First-principles data

Q: What does r2SCAN+rVV10 give for a W atom (in F5W; bonded to 5 F, and to O of the surface) of the adsorbed product of the step O-H* + WF6 → O-WF5* + HF on AlN (10$\bar{1}$0) face with all top aluminum sites singly occupied by OH and all top nitrogen sites singly occupied by hydrogen (coverage 1.08 per nm²) (remark: the surface is metastable, as it has a lower form; the product may have lower forms)?
A: The shortest bond length W-F is 1.83 Å, the longest bond length W-F is 1.89 Å, the bond length W-O (to the surface) is 1.81 Å and the height above the adsorbate-free surface's top heavy atom is 1.7 Å.